compound; system; functional; remark; core-level O 1s binding-energy shift (relative to its element's mean in the defect-free film) [eV]
amorphous InGaZnO4 of low density (5.53 g/cm³); "O atom (neighbours Zn at 1.96 Å (which has 4 O), Zn at 2.14 Å (4 O), In at 2.14 Å (6 O), In at 2.21 Å (3 O); 2.95 Å from the defect) at an O vacancy (charge 0; the missing O was bonded to 2 In and 1 Zn; nearest metals In at 1.6 Å, In at 1.9 Å, Zn at 3.4 Å, Zn at 3.4 Å and Zn at 3.5 Å)"; r²SCAN ΔSCF; "not checked against measurements; a learned potential made the glass"; -0.11